Simulation summary

At the r2SCAN meta-GGA level, O on S's site next to Ta on W's site in 2H-WS2 [P63/mmc] shows an Eb (positive = bound) for (O_S–Ta_W)¹⁻ from O_S⁰ + Ta_W¹⁻ of 0.21 eV.